Calculated properties

G₀W₀@r2SCAN + r2SCAN relaxation energies run on 3C-SiC [F-43m], Li on C's site (remark: an unsure finite-size correction; not converged with the cell's size; not checked against measurements) finished: transition level above valence band (+3/+2) = 1.39 eV
hybrid DFT (HSE06) run on monoclinic ordered Ga0.125Al0.875N [Cm, no. 8], interstitial Ti, chemically ordered alloy (remark: a lower state may be missing; less sure for a partly filled d or f shell; the host's gap may be too narrow; this method missed its lab check) finished: transition level above valence band (+1/0) = 4.07 eV, transition level below conduction band (+1/0) = 1.15 eV, transition level above valence band (0/-2) = 4.80 eV, transition level below conduction band (0/-2) = 0.43 eV
DFT (r2SCAN) run on alpha-quartz SiO2, Si-site Hg, total magnetic moment 1 μB for q = -1 and 0 μB for q = -2, metastable configuration at q = -2 (remark: this method missed its lab check) finished: transition level above valence band (-1/-2) = 3.34 eV, transition level below conduction band (-1/-2) = 3.26 eV
r2SCAN+rVV10+SOC run on free-standing 1T-HfS2 monolayer with Sn at the S site (remark: depends on the cell's size; such values missed their lab check) finished: transition level above valence band (+1/0) = 1.36 eV, transition level below conduction band (+1/0) = 0.21 eV, transition level relative to the vacuum level (+1/0) = -5.29 eV
hybrid DFT (HSE06) run on Ge, O at a substitutional site (remark: an unsure finite-size correction; a charge may not be stable; not converged with the cell's size; spin-orbit coupling matters here, and is left out; a less sure level; this method missed its lab check) finished: transition level above valence band (-1/-2) = 0.60 eV, transition level below conduction band (-1/-2) = 0.16 eV
rev-vdW-DF2 run on N at the S site of a free-standing 2H-phase Janus MoSSe monolayer (remark: such values missed their lab check) finished: transition level above valence band (+1/0) = -0.03 eV, transition level below conduction band (+1/0) = 1.64 eV, transition level relative to the vacuum level (+1/0) = -5.89 eV, transition level above valence band (0/-1) = 0.87 eV, transition level below conduction band (0/-1) = 0.75 eV, transition level relative to the vacuum level (0/-1) = -4.99 eV
hybrid DFT (HSE06) run on N2 on S's site in free-standing monolayer 2H-WS2 (remark: the same atoms are lower as another defect; such values missed their lab check) finished: transition level above valence band (+1/0) = 0.17 eV, transition level below conduction band (+1/0) = 2.19 eV, transition level relative to the vacuum level (+1/0) = -5.94 eV
DD-RSH-CAM run on ferroelectric orthorhombic ZrO2, O-site P, Wyckoff 4a site, coordinated by 3 Zr and 1 O, mean neighbour distance 2.23 Å (remark: this method missed its lab check) finished: transition level above valence band (+3/+1) = 3.63 eV, transition level below conduction band (+3/+1) = 2.84 eV, transition level above valence band (+1/-1) = 3.94 eV, transition level below conduction band (+1/-1) = 2.53 eV
r2SCAN with HSE06 band edges run on monoclinic Ga2O3, interstitial W (remark: a lower state may be missing; spin-orbit coupling matters here, and is left out; less sure for a partly filled d or f shell; an unsure finite-size correction; the host's gap may be too narrow) finished: transition level above valence band (+3/+2) = 3.38 eV, transition level below conduction band (+3/+2) = 0.81 eV
r2SCAN+rVV10 run on F adatom on a freestanding InSe monolayer (remark: the same atoms are lower as another defect; such values missed their lab check) finished: transition level above valence band (+1/0) = 1.13 eV, transition level below conduction band (+1/0) = 0.95 eV, transition level relative to the vacuum level (+1/0) = -5.14 eV, transition level above valence band (0/-1) = 1.12 eV, transition level below conduction band (0/-1) = 0.95 eV, transition level relative to the vacuum level (0/-1) = -5.15 eV
r2SCAN with HSE06 band edges run on zinc-blende GaP [F-43m], interstitial Co (remark: a lower state may be missing; less sure for a partly filled d or f shell) finished: transition level above valence band (+1/0) = 1.39 eV, transition level below conduction band (+1/0) = 0.87 eV, transition level above valence band (0/-1) = 1.68 eV, transition level below conduction band (0/-1) = 0.58 eV
dielectric-dependent range-separated hybrid r2SCAN run on free-standing 1T-PtSe2 monolayer with Sn at the Se site (remark: an unsure charge correction; such values missed their lab check) finished: transition level above valence band (+2/+1) = -0.19 eV, transition level below conduction band (+2/+1) = 2.66 eV, transition level relative to the vacuum level (+2/+1) = -6.63 eV
HSE06 on r2SCAN geometries run on an extra Ru atom in amorphous La2O3, mean over cells' lowest sites (remark: not checked against measurements; a learned potential made the glass; this method may prefer other sites) finished: transition level above valence band (+4/+3) = 1.25 eV, transition level above valence band (+3/+2) = 2.41 eV, transition level above valence band (+2/+1) = 3.12 eV, transition level above valence band (+1/0) = 3.28 eV
DD-RSH-CAM run on monoclinic ordered Sc0.125Al0.875N [Cm, no. 8], interstitial W, chemically ordered alloy (remark: a lower state may be missing; spin-orbit coupling matters here, and is left out; less sure for a partly filled d or f shell; this method missed its lab check) finished: transition level above valence band (+2/+1) = 3.53 eV, transition level below conduction band (+2/+1) = 2.49 eV, transition level above valence band (+1/0) = 4.85 eV, transition level below conduction band (+1/0) = 1.16 eV
rev-vdW-DF2 run on H_ad–Re_Mo complex, free-standing 2H-phase MoSe2 single layer (remark: the same atoms are lower as another defect; such values missed their lab check) finished: transition level above valence band (+2/+1) = -0.10 eV, transition level below conduction band (+2/+1) = 1.59 eV, transition level relative to the vacuum level (+2/+1) = -5.63 eV, transition level above valence band (+1/0) = 0.22 eV, transition level below conduction band (+1/0) = 1.28 eV, transition level relative to the vacuum level (+1/0) = -5.32 eV
DD-RSH-CAM run on GaN, Ga-site Sr (remark: this method missed its lab check) finished: transition level above valence band (+1/0) = 0.72 eV, transition level below conduction band (+1/0) = 2.91 eV, transition level above valence band (0/-1) = 1.14 eV, transition level below conduction band (0/-1) = 2.49 eV
G₀W₀@r2SCAN + r2SCAN relaxation energies run on cubic CaF2, interstitial C (remark: a lower state may be missing; the guest may have taken a host atom's site; an unsure finite-size correction; the host's gap may be too narrow; not converged with the cell's size; not checked against measurements) finished: transition level above valence band (+4/+2) = 3.89 eV
r2SCAN+rVV10+SOC run on Re_W defect in freestanding single-layer 2H-WSe2 at +4% biaxial strain (remark: depends on the cell's size; such values missed their lab check) finished: transition level above valence band (+1/0) = 0.47 eV, transition level below conduction band (+1/0) = 0.50 eV, transition level relative to the vacuum level (+1/0) = -4.79 eV, transition level above valence band (0/-1) = 1.18 eV, transition level below conduction band (0/-1) = -0.21 eV, transition level relative to the vacuum level (0/-1) = -4.08 eV
rev-vdW-DF2 run on free-standing 1T-ZrSe2 monolayer with Br at the Se site (remark: a shallow level, mostly set by the cell's size; depends on the cell's size; such values missed their lab check) finished: transition level above valence band (+1/0) = 0.30 eV, transition level below conduction band (+1/0) = 0.16 eV, transition level relative to the vacuum level (+1/0) = -5.46 eV
r2SCAN with HSE06 band edges run on α-Si3N4, interstitial Ta (remark: a lower state may be missing; spin-orbit coupling matters here, and is left out; less sure for a partly filled d or f shell; a charge may not be stable; an unsure finite-size correction; the carriers may be the host's own; the host's gap may be too narrow) finished: transition level above valence band (+4/+3) = 0.03 eV, transition level below conduction band (+4/+3) = 6.10 eV
DD-r2SCAN run on monoclinic HfO2 [P2_1/c, no. 14], Hf-site Ni, total magnetic moment 2 μB for q = -2 and 1 μB for q = -3 finished: transition level above valence band (-2/-3) = 6.24 eV, transition level below conduction band (-2/-3) = 0.34 eV
hybrid DFT (HSE06) run on double vacancy of adjoining Mo and S sites in an unsupported 2H-phase MoS2 monolayer (remark: such values missed their lab check) finished: transition level above valence band (+1/0) = 0.12 eV, transition level below conduction band (+1/0) = 2.10 eV, transition level relative to the vacuum level (+1/0) = -6.25 eV, transition level above valence band (0/-1) = 1.19 eV, transition level below conduction band (0/-1) = 1.03 eV, transition level relative to the vacuum level (0/-1) = -5.19 eV
r2SCAN+rVV10 run on Te-substitutional Sn in freestanding ML 2H-MoTe2 (remark: such values missed their lab check) finished: transition level above valence band (+1/0) = -0.10 eV, transition level below conduction band (+1/0) = 1.27 eV, transition level relative to the vacuum level (+1/0) = -5.17 eV, transition level above valence band (0/-1) = 0.73 eV, transition level below conduction band (0/-1) = 0.44 eV, transition level relative to the vacuum level (0/-1) = -4.35 eV
dielectric-dependent range-separated hybrid r2SCAN run on Ta at the W site of a free-standing 2H-phase Janus WSSe monolayer (remark: such values missed their lab check) finished: transition level above valence band (0/-1) = 0.91 eV, transition level below conduction band (0/-1) = 1.85 eV, transition level relative to the vacuum level (0/-1) = -5.21 eV
DD-r2SCAN run on InP, P-site N paired with interstitial H, most stable geometry for each charge state finished: transition level above valence band (+1/0) = 1.25 eV, pressure coefficient of the transition level's height above the valence band (+1/0) = -10 meV/GPa, pressure coefficient of the transition level's depth below the conduction band (+1/0) = 98 meV/GPa
r2SCAN with HSE06 band edges run on triclinic ordered Hf0.5Zr0.5O2 [P-1, no. 2], Zr-site Sb, chemically ordered alloy (remark: the host's gap may be too narrow; this method missed its lab check) finished: transition level above valence band (+1/-1) = 3.12 eV, transition level below conduction band (+1/-1) = 2.26 eV
G₀W₀@r2SCAN + r2SCAN relaxation energies run on Si2ON2 [Cmc21], interstitial Al (remark: a lower state may be missing; an unsure finite-size correction; the host's gap may be too narrow; the carriers probably lie mostly on the host's atoms; not converged with the cell's size; not checked against measurements) finished: transition level above valence band (-2/-3) = 6.50 eV
PBEsol on r2SCAN geometries run on extra Ru atom in H-free amorphous silicon oxycarbide with 9% C, averaged over cells with only the lowest-energy site of each counted (remark: not checked against measurements; the glass is a bond-switching model) finished: transition level above valence band (0/-1) = 3.35 eV
r2SCAN with HSE06 band edges run on ceria (CeO2) [Fm-3m, no. 225], O-site H (remark: r2SCAN misplaces the host's 4f levels; a charge may not be stable; the host's gap may be too narrow; this method missed its lab check) finished: transition level above valence band (+3/+1) = 2.37 eV, transition level below conduction band (+3/+1) = 1.26 eV
PBEsol on r2SCAN geometries run on single interstitial Pb atom in a-SiO2, averaged over cells with only the lowest-energy site of each counted (remark: not checked against measurements; a learned potential made the glass) finished: transition level above valence band (+2/+1) = 2.53 eV, transition level above valence band (+1/0) = 3.66 eV
dielectric-dependent range-separated hybrid r2SCAN run on vacancy of As beside a vacancy of As in free-standing monolayer arsenene (buckled honeycomb) (remark: such values missed their lab check) finished: transition level above valence band (-1/-2) = 3.19 eV, transition level below conduction band (-1/-2) = -0.11 eV, transition level relative to the vacuum level (-1/-2) = -3.10 eV
dielectric-dependent range-separated hybrid r2SCAN run on free-standing 1T-SnS2 monolayer with Si at the Sn site (remark: the defect holds the carrier little better than the perfect sheet does; one charge is never the lowest in HSE06 (negative U); such values missed their lab check) finished: transition level above valence band (+1/0) = 0.45 eV, transition level below conduction band (+1/0) = 3.14 eV, transition level relative to the vacuum level (+1/0) = -7.58 eV